DFT results

Calculations on LaIr2Si2 [I4/mmm] with r²SCAN yield a reflectance at 450 nm of 42 %, a reflectance at 550 nm of 41 %, a reflectance at 633 nm of 42 % and a reflectance at 650 nm of 42 %. Calculations on ordered Cd0.5Zn0.5S [Cm, monoclinic] with r²SCAN yield a density of states effective mass for electrons of 0.18 m0, an electron effective density of states (Nc) at room temperature of 1.9e+18 per cm³, a gap to the next-higher conduction band of 1.42 eV, a valence-band hole effective mass of 0.76 m0, a hole DOS mass mdh of 1.1 m0 and an effective density of states in the valence band at room temperature of 3.1e+19 per cm³. With r²SCAN, we obtain for Rh2Zn3 [P4/m, tetragonal] an average Bader volume of Rh of 16.6 Å³ and an average Bader volume of Zn of 11.4 Å³. Calculations on NiCo3Se8 [C2/m, monoclinic] with r2SCAN+rVV10 yield a shear modulus G of 20.9 GPa, an E of 56.4 GPa, a Poisson ratio (ν) of 0.35, a mass density of 6.73 g cm⁻³, a hydrostatic bulk modulus of 52.8 GPa and a universal elastic anisotropy index of 2.4.